monoclinic Sr4Cu2O7 in #14, temperature: 300, bands: hse06, doping: 20 by Boltzmann transport at a constant relaxation time (r2SCAN's bands fitted to HSE06's, with spin-orbit coupling) -> Seebeck coefficient with 10²⁰ electrons per cm³ at 300 K from the bands alone -277 μV/K, conductivity mass with 10²⁰ electrons per cm³ at 300 K 3.48 mₑ, complexity factor with 10²⁰ electrons per cm³ at 300 K 1.2, peak power factor with electrons at 300 K for 10 fs 7.9 μW/(cm K²), peak power factor with electrons at 300 K for 10 fs along the best axis 10.9 μW/(cm K²), ratio of the best axis's peak power factor with electrons at 300 K to the worst axis's at that doping 2.6